Calculated properties

Formula	Space group	Case	Theory	Result
tetragonal GaLa2Zn	P4/mmm, no. 123	-	r2SCAN meta-GGA	formation energy per atom -0.48 eV/atom
La2PtCu	Amm2	-1.2% biaxial strain in the (100) plane	r2SCAN meta-GGA	near-Fermi-level density of states (DOS, window half-width ≈ 0.2 eV) 0.875 states/eV per atom; mean magnitude of the group velocity on the Fermi surface 3.960 10⁵ m/s; E_strained − E_unstrained 1.598 meV per atom; mean in-plane normal stress in the tension-positive convention -0.841 GPa